Simulation summary

1. infinite-layer SrCuO₂ in P4/mmm, #123, scandium substituting for strontium (Sc_Sr), 1 in 8: r²SCAN density of states within about 0.4 eV of the Fermi level 0.170 states/eV per atom
2. orthorhombic Au₃Al₂ in Pnma, #62, copper substituting for gold (Cu_Au) (next to 6 Al and 4 Au), 1 in 24: r2SCAN+SOC density of states within about 0.4 eV of the Fermi level 0.224 states/eV per atom
3. Sr2AgPdNi2Au6 in C2: GGA-PBEsol (remark: doubtful) density of states within about 0.4 eV of the Fermi level 0.470 states/eV per atom, energy of mixing from Sr2AgPdAu8 and Sr2AgPdNi8 in the P-6m2 structure -17.67 meV/atom
4. tetragonal La₇Bi₃N₂ in I4/mmm, #139: r2SCAN+SOC density of states within about 0.4 eV of the Fermi level 0.762 states/eV per atom
5. trigonal Ga₄Al₂N₅As in P3m1, #156: r²SCAN density of states within about 0.4 eV of the Fermi level 0.081 states/eV per atom
6. monoclinic Y₆BS₅ in C2/m, #12: GGA-PBEsol density of states within about 0.4 eV of the Fermi level 0.332 states/eV per atom, shear modulus (Hill average) 61.93 GPa, Young's modulus (Hill average) 153.0 GPa, Poisson's ratio (Hill average) 0.235, longitudinal speed of sound in a polycrystal 6.094 km/s, transverse speed of sound in a polycrystal 3.585 km/s
7. TaGe2 in P3212: SG4 (remark: doubtful: the average over energy may be far from the value at the Fermi level itself, and can even change the other way) density of states within about 0.4 eV of the Fermi level 0.320 states/eV per atom
8. Hf₃TaSe₈, neutral antisite tantalum on the hafnium sublattice (Ta_Hf) (site 2 of 2) in a sheet, 36-atom cell: r2SCAN+D3(BJ) density of states within about 0.4 eV of the Fermi level 0.267 states/eV per atom
9. orthorhombic CaW₂B₆ in Immm, #71: HISS density of states within about 0.4 eV of the Fermi level 0.214 states/eV per atom
10. triclinic Nb₁₀Ga₃Sn₃ in P1, #1, neutral vacancy on the niobium sublattice (V_Nb) (next to 1 Ga, 2 Nb and 3 Sn), 32-atom cell: r²SCAN density of states within about 0.4 eV of the Fermi level 0.586 states/eV per atom
11. trigonal La₃Rh₂CuIn₃ in P31m, #157, neutral antisite lanthanum on the indium sublattice (La_In), 27-atom cell: GGA-PBEsol density of states within about 0.4 eV of the Fermi level 0.631 states/eV per atom
12. rock-salt ScS in Fm-3m, Nb substituting for Sc, 1 in 16: GGA-PBEsol density of states within about 0.4 eV of the Fermi level 0.557 states/eV per atom
13. rhombohedral ZrTi₃NbN₅ in R3m, #160, neutral antisite niobium on the zirconium sublattice (Nb_Zr), 40-atom cell: r2SCAN+SOC (remark: doubtful: the cells may differ in a second way, such as a distortion that only some of them made, so their differences needn't come from the stated change) density of states within about 0.4 eV of the Fermi level 0.396 states/eV per atom
14. Ir2Ni in Pnma: r2SCAN-L density of states within about 0.4 eV of the Fermi level 1.361 states/eV per atom
15. tetragonal V₅MoSi₂ in P4̄m2, #115: HLE17 density of states within about 0.4 eV of the Fermi level 1.189 states/eV per atom
16. hexagonal Fe₅Si₃ in P6₃/mcm, #193, lithium substituting for iron (Li_Fe) (8-fold site), 5% Li: GGA-PBEsol density of states within about 0.4 eV of the Fermi level 0.901 states/eV per atom, spin polarisation near the Fermi level -23.81 %, net spin moment of the cell 24.75 μB, largest spin moment on one atom 1.641 μB
17. cubic Mg₇Au in Fm3̄m, #225: LDA (remark: doubtful) density of states within about 0.4 eV of the Fermi level 0.479 states/eV per atom
18. tetragonal TaRh₂Zn in I4/mmm, #139, copper substituting for zinc (Cu_Zn), 1 in 8: HSE density of states within about 0.4 eV of the Fermi level 0.238 states/eV per atom
19. B2 PdAl in Pm-3m, Bi dopant on an Al site, 1/16 substitution: optB88-vdW density of states within about 0.4 eV of the Fermi level 0.325 states/eV per atom
20. CoPdSi4 in R-3m: OFR2 density of states within about 0.4 eV of the Fermi level 0.204 states/eV per atom
21. tetragonal Au₈Cu in I4/mmm, #139, neutral oxygen at an interstitial site (Oᵢ), 27-atom cell: GGA-PBEsol density of states within about 0.4 eV of the Fermi level 0.281 states/eV per atom
22. orthorhombic LaOs₂B₂ in Fddd, #70: r2SCAN+SOC density of states within about 0.4 eV of the Fermi level 0.433 states/eV per atom
23. orthorhombic SnSi₃CGe₃ in Amm2, #38, bismuth substituting for silicon (Bi_Si) (4-fold site), 1 in 12: HSE density of states within about 0.4 eV of the Fermi level 0.210 states/eV per atom
24. cubic Laves phase Mg₂Th, neutral antisite magnesium on the thorium sublattice (Mg_Th), 24-atom cell: HSE density of states within about 0.4 eV of the Fermi level 0.791 states/eV per atom